When a surface O atom (bonded to Si, and to Hf of the adsorbate; accepting an H bond from O; 0.4 Å below the adsorbate-free surface's top heavy atom) beside reacted Hf(NEtMe)4 (turned into C12H33HfN4 (with H from the slab, on O)) on amorphous SiO2 with 4.1 OH per nm² (coverage 0.69 per nm²) is calculated with r2SCAN+rVV10 (remark: one small patch, and a learned potential made the glass; the surface is metastable, as it has a lower form; other products may be lower), the bond length O-Si is 1.59 Å, the bond length O-Hf (to the adsorbate) is 2.22 Å and the hydrogen-bond length from H to its acceptor (accepted from O) is 1.54 Å.
When an O atom (bonded to 2 In and 1 Zn; 2.41 Å from the defect) at an O vacancy holding two H (charge +2; as one H on metal and a hydroxyl; the missing O was bonded to 2 In, 1 Ga and 1 Zn; nearest metals Ga at 1.9 Å, Zn at 2.1 Å, In at 2.3 Å, In at 2.5 Å and Zn at 3.3 Å) in a-InGaZnO4 obtained at a quenching rate of 3 K ps⁻¹ is calculated with r²SCAN (remark: such values missed their lab check; a learned potential made the glass), the quadrupole coupling C_Q of ¹⁷O is 6.34 MHz and the field-gradient asymmetry η is 0.41.
We ran PBEsol ΔSCF on r2SCAN+rVV10 geometries on a surface Hf atom (bonded to 5 O, and to F of the adsorbate; 1.1 Å below the adsorbate-free surface's top heavy atom) beside reacted F2 (split into 2 × F (on Hf)) on pristine monoclinic HfO2(-111) (θ = 0.76 nm⁻²) (remark: its lab check passed, but had no case like this; other products may be lower; less sure for a transition metal in a compound) and found that its core-level Hf 4f7/2 binding-energy shift (relative to the substrate's own line) is 0.22 eV.
When WCl5 on OH/H-terminated Si(100)-(2×1), one of each per dimer, with the OH groups all on one side of the dimer row (molecular adsorption, coverage 0.85 nm⁻²) is calculated with r2SCAN+rVV10, the shortest bond from adsorbate W to surface O is 2.12 Å, the shortest hydrogen bond (O-H···Cl, from the surface's H to the acceptor) is 2.33 Å and the largest change in W-Cl bond length on adsorption is 0.136 Å.